Compound & Case & Theory & Remark & Marcus capture barrier (electron capture at charge -1) [eV] \\
\hline
m-HfO$_2$ & Pd replacing Hf (Pd$_\text{Hf}$), net spin 1 μB at charge -1 and 0 μB at charge -2, in a metastable form at charge -1 & HISS & a lower electronic state was found; the carrier changes its orbital on the way; such barriers missed their lab check, and real ones can be far lower & 1.24 \\